Computed values

We ran HSE06 hybrid DFT on a neutral Pt vacancy defect in AlNiPtMg (space group F4̄3m, no. 216) (periodic cell with 32 atoms) and found that its density of states N(E) averaged over approximately EF ± 0.4 eV is 0.333 states/eV per atom.
When TaYGe (space group I4/mmm, no. 139) is calculated with r2SCAN meta-GGA, the density of states N(E) averaged over approximately EF ± 0.4 eV is 0.810 states/eV per atom.
When a Sn atom occupying an Al lattice site in AlGaNbTi (space group Pmmm, no. 47) (1/8 substitution) is calculated with r2SCAN+SOC, the density of states N(E) averaged over approximately EF ± 0.4 eV is 0.513 states/eV per atom.
When Ga₂Cu₆TiTa₃ (space group Cm, no. 8) is calculated with vdW-DF-C09, the density of states N(E) averaged over approximately EF ± 0.4 eV is 0.850 states/eV per atom.
We ran r2SCAN meta-GGA on a N atom occupying a B lattice site (next to 5 B and 1 C) in B₁₃C₂ (space group R3̄m, no. 166) (1/52 substitution) and found that its density of states N(E) averaged over approximately EF ± 0.4 eV is 0.158 states/eV per atom.
When an Al atom occupying a Mg lattice site (12-fold site) in In₂ZnMg₆ (space group P6̄2m, no. 189) (1/18 substitution) is calculated with r2SCAN+SOC, the density of states N(E) averaged over approximately EF ± 0.4 eV is 0.344 states/eV per atom.
When SnGa₅Ba₅ (space group P6̄m2, no. 187) is calculated with r2SCAN meta-GGA, the density of states N(E) averaged over approximately EF ± 0.4 eV is 0.370 states/eV per atom.
When a Mg atom occupying a Zr lattice site in Zr₂Si (space group I4/mcm, no. 140) (1/16 substitution) is calculated with DFT (PBEsol), the density of states N(E) averaged over approximately EF ± 0.4 eV is 0.666 states/eV per atom.
When a Tl atom occupying an In lattice site (site 1 of 2) in In₃AuMg₁₂ (space group P4/mmm, no. 123) (1/6 substitution) is calculated with TM, the density of states N(E) averaged over approximately EF ± 0.4 eV is 0.430 states/eV per atom.
When a neutral Pt vacancy defect in Pd₄PtSe₈ (space group R3̄m, no. 166) (periodic cell with 52 atoms) is calculated with r2SCAN meta-GGA (remark: doubtful), the density of states N(E) averaged over approximately EF ± 0.4 eV is 0.362 states/eV per atom.
When a neutral Cr vacancy defect in RhCr₂N (space group P6̄m2, no. 187) (periodic cell with 36 atoms) is calculated with HSE06 hybrid DFT, the density of states N(E) averaged over approximately EF ± 0.4 eV is 0.659 states/eV per atom.
We ran r2SCAN meta-GGA on PtRu (space group C2/m, no. 12) and found that its density of states N(E) averaged over approximately EF ± 0.4 eV is 0.968 states/eV per atom.
When ZrNiSi (space group P4/nmm) is calculated with HSE06 hybrid DFT, the density of states N(E) averaged over approximately EF ± 0.4 eV is 0.406 states/eV per atom.
When a neutral O vacancy defect (site 2 of 3) in Mn₃TeO₈ (space group C2/m, no. 12) (periodic cell with 36 atoms) is calculated with BEEF-vdW (remark: not the ground state), the density of states N(E) averaged over approximately EF ± 0.4 eV is 0.234 states/eV per atom, the spin polarization near the Fermi level is 62.11 %, the total spin moment per cell is 32.84 μ_B and the maximum local spin moment is 3.715 μ_B.
We ran r2SCAN meta-GGA on a neutral La vacancy defect in GaPdLa (space group P6̄m2, no. 187) (periodic cell with 36 atoms) and found that its density of states N(E) averaged over approximately EF ± 0.4 eV is 0.728 states/eV per atom.
We ran r2SCAN meta-GGA on a Zn atom occupying a Mg lattice site in BiPdMg₂ (space group P4/mmm, no. 123) (1/16 substitution) and found that its density of states N(E) averaged over approximately EF ± 0.4 eV is 0.333 states/eV per atom.
We ran BEEF-vdW on AuLaGe (space group P6₃/mmc, no. 194) and found that its density of states N(E) averaged over approximately EF ± 0.4 eV is 0.557 states/eV per atom.
We ran HSE06 hybrid DFT on a neutral Pt vacancy defect in GaPtMg₂O₆ (space group R3, no. 146) (periodic cell with 40 atoms) (remark: doubtful: the run may have ended in a false, metastable or unconverged electronic or spin state) and found that its density of states N(E) averaged over approximately EF ± 0.4 eV is 0.243 states/eV per atom.
When a neutral Pt vacancy (site 1 of 4) in CoPt4Ni3Si8 (space group Pm) (32-atom cell) is calculated with HISS, the density of states N(E) averaged over approximately EF ± 0.4 eV is 0.175 states/eV per atom.
When V2Ir3Al (space group P4/mmm) is calculated with BEEF-vdW, the density of states N(E) averaged over approximately EF ± 0.4 eV is 0.815 states/eV per atom.
When Al₃Y₉N₂ (space group P3̄m1, no. 164) is calculated with r2SCAN+SOC, the density of states N(E) averaged over approximately EF ± 0.4 eV is 0.677 states/eV per atom.
We ran HSEsol on MnZr₂Hf₆ (space group P6̄2m, no. 189) and found that its density of states N(E) averaged over approximately EF ± 0.4 eV is 0.893 states/eV per atom.
We ran optB86b-vdW on ZrMnP (space group Pnma) and found that its density of states N(E) averaged over approximately EF ± 0.4 eV is 0.560 states/eV per atom, its spin polarization near the Fermi level is -21.94 % and its maximum local spin moment is 1.870 μ_B.
We ran optB86b-vdW on ordered LaTa₂Si₁.₅Ge₀.₅C (space group I4mm, no. 107) and found that its density of states N(E) averaged over approximately EF ± 0.4 eV is 0.537 states/eV per atom.
When ordered Ge₀.₃₇₅Sn₀.₆₂₅ (space group Fmm2, no. 42) is calculated with OFR2, the density of states N(E) averaged over approximately EF ± 0.4 eV is 0.086 states/eV per atom.
When Cu₅Co₂ (space group Immm, no. 71) is calculated with r2SCAN meta-GGA, the density of states N(E) averaged over approximately EF ± 0.4 eV is 0.595 states/eV per atom, the spin polarization near the Fermi level is -53.01 % and the maximum local spin moment is 1.941 μ_B.
When ordered Ta₀.₇₅Nb₀.₂₅Mo (space group P4/mmm, no. 123) is calculated with HISS, the density of states N(E) averaged over approximately EF ± 0.4 eV is 0.653 states/eV per atom.
When Sc12TiIn3 (space group P4/mmm) is calculated with r2SCAN+rVV10, the density of states N(E) averaged over approximately EF ± 0.4 eV is 1.345 states/eV per atom.
When a Bi atom occupying a Ge lattice site (site 2 of 6) in PbSi₅Ge₆ (space group P3m1, no. 156) (1/18 substitution) is calculated with HSE06 hybrid DFT, the density of states N(E) averaged over approximately EF ± 0.4 eV is 0.217 states/eV per atom.
When Cd substituting for Au in CaYAuAg (space group F-43m) (1 in 8) is calculated with DFT (PBEsol), the density of states N(E) averaged over approximately EF ± 0.4 eV is 0.663 states/eV per atom.
We ran BLYP on Sn₈InCuAu₆ (space group P3̄m1, no. 164) (remark: doubtful) and found that its density of states N(E) averaged over approximately EF ± 0.4 eV is 0.354 states/eV per atom.
We ran r2SCAN+D3(BJ) on neutral H in an interstitial position in PtSn₂TiS₈ (space group P2/m, no. 10) (periodic cell with 24 atoms) and found that its density of states N(E) averaged over approximately EF ± 0.4 eV is 0.141 states/eV per atom.